1. Mg3Hg3Se5Te (space group P3m1), lattice fixed to that of Cd3Hg3Se5Te: r²SCAN0 computed energy gap 0.93 eV